DFT results

We ran HISS on self-trapped holes (a peroxide at charge +2) in amorphous In-Ga-Zn oxide (In:Ga:Zn = 1:4:1) (on atoms within a few Å of an O site at the top of the valence band, originally bonded to Ga at 1.82 Å, Zn at 2.00 Å, In at 2.12 Å) (remark: a learned potential made the glass; not checked against measurements, and a related check on crystals missed; a single hole may be bound too weakly; one site in one model) and found that its correlation energy U is -0.20 eV.
When an N dangling bond (backed by three Ga) near the interface of Al2SiO5 on GaN(0001) (1.2 Å deep in GaN, interface 2, N-face (000-1) GaN/Al2SiO5) is calculated with r²SCAN (remark: one site in one model; the same calculation in HSE06 failed its lab check on Si and SiC), the U_eff (q = 0) is 0.83 eV.
We ran HSE06 (relaxed in HSE06) on interstitial O in amorphous InGaZnO4 (cooled at 270 K/ps) (at a site where it rests at charge 0 as a peroxide ion, with O bonded to Ga at 1.84 Å, Zn at 2.01 Å, and O bonded to In at 2.13 Å) (remark: a learned potential made the glass; not checked against measurements, and a related check on crystals missed; one site in one model; a lower form of another sort isn't counted) and found that its correlation energy U is -0.52 eV.
When substitutional N on the O site in amorphous In-Zn-O (In:Zn = 1:3) (O site, originally CN = 4 with r(Zn–O) = 1.92, 2.15 Å and r(In–O) = 2.17, 2.43 Å) is calculated with HISS (remark: a learned potential made the glass; not checked against measurements, and a related check on crystals missed; a single hole may be bound too weakly; one site in one model; includes a lasting rearrangement of the glass), the correlation energy U is -0.50 eV.
When a peroxide center from intrinsic hole trapping in amorphous Ga2O3 (q = +2) (on atoms up to a few Å from a valence-band-edge O atom initially bound to Ga (1.80 Å), Ga (1.87 Å) and Ga (2.13 Å)) is calculated with HSE06 (relaxed in HSE06) (remark: a learned potential made the glass; not checked against measurements, and a related check on crystals missed; one site in one model), the correlation energy U is -0.87 eV.
When interstitial oxygen in amorphous In2O3 (at a site where it rests at charge 0 as a peroxide ion, with O bonded to In at 2.24 Å, In at 2.37 Å, In at 2.47 Å, and O bonded to In at 2.28 Å, In at 2.29 Å, In at 2.31 Å) is calculated with r²SCAN (remark: a learned potential made the glass; not checked against measurements, and a related check on crystals missed; a single hole may be bound too weakly; one site in one model), the correlation energy U is -0.27 eV.
We ran HSE06 on oxygen vacancy near the a-Al2O3/a-InGaZnO4 interface (a-Al2O3 side, 3.1 Å from interface 2, site with 3 Al nearest neighbors) (remark: one site in one model; not converged with the cell's size; a lower structure may be missing; this method missed its lab check) and found that its U_eff (q = +1) is -0.66 eV.
We ran HSE06 (relaxed in HSE06) on a peroxide defect formed by hole self-trapping (charge state +2) in amorphous In-Ga-Zn-O (In:Ga:Zn = 1:3:6) (on atoms up to a few Å from a valence-band-edge O atom initially bound to Zn (1.83 Å), Zn (1.84 Å) and Zn (1.89 Å)) (remark: a learned potential made the glass; not checked against measurements, and a related check on crystals missed; one site in one model) and found that its correlation energy U is -0.36 eV.
We ran HISS on an interstitial O2 molecule in amorphous In-Ga-Zn oxide (In:Ga:Zn = 3:1:2) (at a site beside a void where it rests at charge 0 as a triplet O2 molecule, with O bonded to no metal, and O bonded to no metal) (remark: a learned potential made the glass; not checked against measurements, and a related check on crystals missed; one site in one model; includes a lasting rearrangement of the glass) and found that its correlation energy U is -0.82 eV.
We ran DD-PBE0 on interstitial O in amorphous In-Ga-Zn oxide (In:Ga:Zn = 1:3:2) (at a site where it rests at charge 0 as a peroxide ion, with O bonded to Ga at 1.87 Å, Zn at 2.13 Å, In at 2.46 Å, and O bonded to In at 2.18 Å, In at 2.26 Å) (remark: a learned potential made the glass; not checked against measurements, and a related check on crystals missed; a single hole may be bound too weakly; one site in one model) and found that its correlation energy U is -0.76 eV.
We ran HSE06 on an N vacancy near the interface of Al2O3 on Al0.25Ga0.75N(0001) (1.5 Å into the Al0.25Ga0.75N from interface 1, the Ga face, (0001), of Al0.25Ga0.75N against Al2O3, at a site bonded to 1 Al + 3 Ga) (remark: one site in one model; this method missed its lab check) and found that its U_eff (q = -1) is 0.96 eV and its U_eff (q = -2) is 0.00 eV.
We ran r²SCAN on V_Si near the interface of SiO2 on the polar faces of 4H-SiC (6.4 Å from the SiO2/4H-SiC(000-1) interface (C face, interface 2), on the SiC side, site bonded to 4 C) (remark: one site in one model; the defect moves or rebonds away from this site; a broken-symmetry spin state; the same calculation in HSE06 missed its lab check) and found that its U_eff (q = +1) is 0.81 eV, its U_eff (q = 0) is -0.55 eV and its U_eff (q = -1) is 0.84 eV.
We ran HSE06 on an O vacancy near the interface of amorphous HfO2 on amorphous InGa3Zn2O8 (0.7 Å into the amorphous InGa3Zn2O8 from interface 2, at a site bonded to 1 Ga + 1 Hf + 1 Zn) (remark: one site in one model; not converged with the cell's size; a lower structure may be missing; this method missed its lab check) and found that its U_eff (q = +1) is -1.31 eV.
When an interstitial O2 molecule in a-InGaO with In:Ga = 2:1 (site: beside a void, form at q = 0: triplet O2, metal bonds: none on either O) is calculated with HISS (remark: a learned potential made the glass; not checked against measurements, and a related check on crystals missed; one site in one model; includes a lasting rearrangement of the glass), the correlation energy U is 0.00 eV.
We ran HSE06 on N on O's site in amorphous In-Ga-Zn oxide (In:Ga:Zn = 2:1:3) (at an O site originally bonded to Zn at 1.85 Å, Zn at 2.10 Å, In at 2.15 Å) (remark: a learned potential made the glass; not checked against measurements, and a related check on crystals missed; a single hole may be bound too weakly; one site in one model) and found that its correlation energy U is -0.49 eV.
We ran HSE06 (relaxed in HSE06) on an intact O2 molecule in the interstitial space of amorphous In–Ga–Zn oxide (In/Ga/Zn = 2/3/1) (site: beside a void, form at q = 0: triplet O2, metal bonds: none on either O) (remark: a learned potential made the glass; not checked against measurements, and a related check on crystals missed; one site in one model; includes a lasting rearrangement of the glass) and found that its correlation energy U is 0.03 eV.
We ran HISS on a Si dangling bond back-bonded to three Si atoms near the Al2O3/Si(001) interface (0.6 Å into the silicon from its lower (001) interface with Al2O3 (interface 2)) (remark: one site in one model; the same calculation in HSE06 failed its lab check) and found that its U_eff (q = 0) is 0.98 eV.
We ran HSE06 (relaxed in HSE06) on interstitial O in amorphous In-Ga oxide (In:Ga = 1:2) (at a site where it rests at charge 0 as a peroxide ion, with O bonded to Ga at 1.88 Å, Ga at 2.12 Å, and O bonded to Ga at 2.00 Å, Ga at 2.01 Å) (remark: a learned potential made the glass; not checked against measurements, and a related check on crystals missed; one site in one model; includes a lasting rearrangement of the glass) and found that its correlation energy U is -0.03 eV.
We ran HISS on self-trapped holes (a peroxide at charge +2) in amorphous In-Ga-Zn oxide (In:Ga:Zn = 10:1:1) (on atoms within a few Å of an O site at the top of the valence band, originally bonded to Zn at 1.99 Å, In at 2.00 Å, In at 2.05 Å) (remark: a learned potential made the glass; not checked against measurements, and a related check on crystals missed; a single hole may be bound too weakly; one site in one model; includes a lasting rearrangement of the glass; a lower form of another sort isn't counted) and found that its correlation energy U is -0.84 eV.
When interstitial H at the interfaces of Si3N4 on both polar surfaces of Al0.25Ga0.75N (inside the a-Si3N4 film, 5.4 Å from its boundary with nitrogen-face Al0.25Ga0.75N(000-1) (interface no. 2), bonding partners 1 N at net charge +1, 1 Si at net charge -1) is calculated with HISS (remark: one site in one model; includes a wider rearrangement of the stack; not converged with the cell's size; the same calculation in HSE06 missed its lab check), the U_eff (q = 0) is -2.29 eV.
When oxygen vacancy near the a-ZrO2/a-Al2O3 interface (a-Al2O3 side, 4.2 Å from interface 2, site with 3 Al nearest neighbors) is calculated with HISS (remark: one site in one model; includes a wider rearrangement of the stack; a lower structure may be missing; the same calculation in HSE06 missed its lab check), the U_eff (q = +1) is -1.93 eV.
When N on O's site in amorphous In-Ga-Zn oxide (In:Ga:Zn = 3:2:1) (at an O site originally bonded to Ga at 1.87 Å, Zn at 2.04 Å, Zn at 2.09 Å, In at 2.10 Å) is calculated with r²SCAN (remark: a learned potential made the glass; not checked against measurements, and a related check on crystals missed; a single hole may be bound too weakly; one site in one model; includes a lasting rearrangement of the glass), the correlation energy U is 0.25 eV.
We ran HSE06 on interstitial O in amorphous In-Zn oxide (In:Zn = 1:1) (at a site where it rests at charge 0 as a peroxide ion, with O bonded to Zn at 1.97 Å, In at 2.33 Å, In at 2.40 Å, and O bonded to In at 2.17 Å, Zn at 2.35 Å, In at 2.38 Å) (remark: a learned potential made the glass; not checked against measurements, and a related check on crystals missed; a single hole may be bound too weakly; one site in one model) and found that its correlation energy U is -0.72 eV.
We ran HSE06 on an O vacancy near the interface of orthorhombic Hf0.5Zr0.5O2(100) on amorphous Al2O3 (0.0 Å into the amorphous Al2O3 from interface 1, at a site bonded to 2 Al + 1 Hf + 1 Zr) (remark: one site in one model; a lower structure may be missing; this method missed its lab check) and found that its U_eff (q = +1) is 0.26 eV.
When a peroxide defect formed by hole self-trapping (charge state +2) in amorphous In-Ga-Zn-O (In:Ga:Zn = 4:1:1) (arithmetic mean over sites at the VB maximum) is calculated with HSE06 (relaxed in HSE06) (remark: a learned potential made the glass; not checked against measurements, and a related check on crystals missed), the correlation energy U is -0.75 eV.
We ran r²SCAN on an intact O2 molecule in the interstitial space of amorphous In–Ga–Zn oxide (In/Ga/Zn = 3/1/1) (at the edge of a void, where it stays an S = 1 O2 molecule at net charge 0, one O with no metal neighbor and the other attached to In at 2.61 Å) (remark: a learned potential made the glass; not checked against measurements, and a related check on crystals missed; one site in one model; in a larger cell the conduction band may take its electrons) and found that its correlation energy U is 0.35 eV.
When a Si dangling bond (backed by three Si, a centre of the Pb family) near the interface of SiO2 on pseudomorphic Si0.75Ge0.25(110) with the in-plane lattice constant of Si (0.8 angstroms inside the Si0.75Ge0.25 from interface 2) is calculated with r²SCAN (remark: one site in one model; the same calculation in HSE06 failed its lab check on Si and SiC), the U_eff (q = 0) is 0.86 eV.
When substitutional N on the O site in amorphous In-Ga-O (In:Ga = 3:1) (3-fold O site, pre-defect distances 1.81/1.99 Å to Ga and 2.10 Å to In) is calculated with HISS (remark: a learned potential made the glass; not checked against measurements, and a related check on crystals missed; a single hole may be bound too weakly; one site in one model; includes a lasting rearrangement of the glass), the correlation energy U is -0.65 eV.
When a Si dangling bond (backed by three Si, a model of the Pb1 centre) near the interface of nitrided SiO2 on Si(001) (0.6 Å from interface 2 on the Si side) is calculated with HSE06 (remark: one site in one model; this method failed its lab check), the U_eff (q = 0) is 1.00 eV.
We ran r²SCAN on interstitial H near the interface of amorphous Al2O3 on bixbyite In2O3(001) (4.9 Å into the amorphous Al2O3 from interface 2, bonded to 1 O at charge +1, bonded to 2 Al at charge -1) (remark: one site in one model; the same calculation in HSE06 missed its lab check) and found that its U_eff (q = 0) is -2.68 eV.
We ran HISS on V_O near the interface of amorphous SiO2 deposited on monolayer MoS2 (a-SiO2 side, 1.8 Å from interface 1, site with 2 Si nearest neighbors) (remark: one site in one model; includes a wider rearrangement of the stack; not converged with the cell's size; the same calculation in HSE06 missed its lab check) and found that its U_eff (q = +1) is -1.61 eV.
When a vacant Si site near the boundary between Si4O5N2 and a Si(001) substrate (Δz = 8.9 Å into Si from interface 2, site with coordination 4 (all Si)) is calculated with HSE06 (remark: one site in one model; a nearby site is lower; a lower state of another sort isn't counted; the defect moves or rebonds away from this site; a broken-symmetry spin state; this method missed its lab check), the U_eff (q = -1) is 0.26 eV.